Computed values

compound & system & theory & remark & energy of the transition state less that on the clean surface, both relative to the gas [eV] \\
\hline
reaction chd* → cyclo[CH2CHCHCHCHCH]* + H* on Ru(0001) precovered with 0.6 cymene per nm² & 1.59 nm² cell, chd: 1,3-cyclohexadiene, cymene: p-cymene & rev-vdW-DF2 & this method missed its lab check on clean surfaces' barriers; the clean surface's cell may differ in width; the top lies below the separated reactants or products & 0.25 \\